Simulation summary

CoPt8 in I4/mmm, tetragonal, (100) slab, slab thickness = 8.2 Å
functional: r2SCAN meta-GGA
density of states within about 0.2 eV of the Fermi energy: 1.172 states/eV per atom
spin polarization around the Fermi energy: -23.65 %
highest spin magnetic moment among all atomic sites: 2.355 Bohr magnetons

AlGa2Mn3 in Cmmm, orthorhombic
functional: HSE06 hybrid DFT
density of states within about 0.2 eV of the Fermi energy: 0.383 states/eV per atom
spin polarization around the Fermi energy: -39.92 %
highest spin magnetic moment among all atomic sites: 3.750 Bohr magnetons

IrMgZn in I4mm, tetragonal, (110) slab, slab thickness = 4.4 Å
functional: r2SCAN+SOC
density of states within about 0.2 eV of the Fermi energy: 0.709 states/eV per atom

Ba4InMg in P4/mmm, tetragonal, (110) slab, slab thickness = 9.0 Å
functional: r2SCAN+SOC
remark: doubtful
density of states within about 0.2 eV of the Fermi energy: 1.100 states/eV per atom

VW2Ge3Si3 in I4mm
functional: r2SCAN+SOC
density of states within about 0.2 eV of the Fermi energy: 0.287 states/eV per atom

CoFeIP in Pmm2, orthorhombic, 2D sheet, 1-layer
functional: rev-vdW-DF2
density of states within about 0.2 eV of the Fermi energy: 0.615 states/eV per atom

Ga2LaZn5 in Immm, orthorhombic, (100) slab, slab thickness = 10.1 Å
functional: GGA-PBEsol
remark: doubtful
density of states within about 0.2 eV of the Fermi energy: 0.437 states/eV per atom

Al2BIr6, film with its surfaces parallel to the (111) planes, slab thickness of about 9 Å, indexed in the ordered cell, Al atoms nearest the surface replaced with In
functional: DFT-LDA
density of states within about 0.2 eV of the Fermi energy: 0.872 states/eV per atom

CrPd4 in I4/m, tetragonal
functional: MS1
remark: not the ground state
density of states within about 0.2 eV of the Fermi energy: 1.046 states/eV per atom
spin polarization around the Fermi energy: 57.78 %
highest spin magnetic moment among all atomic sites: 3.281 Bohr magnetons

Al2Sc3Zn4 in C2/m, monoclinic, (010) slab, slab thickness = 8.6 Å
functional: GGA-PBEsol
density of states within about 0.2 eV of the Fermi energy: 0.930 states/eV per atom

Au6Hf2Ru in C2/m, monoclinic, (001) slab, slab thickness = 6.2 Å
functional: GGA-PBEsol
density of states within about 0.2 eV of the Fermi energy: 0.659 states/eV per atom

BaPdZn2 in R3m, rhombohedral, (11-20) slab, slab thickness = 8.8 Å
functional: r2SCAN+SOC
density of states within about 0.2 eV of the Fermi energy: 0.589 states/eV per atom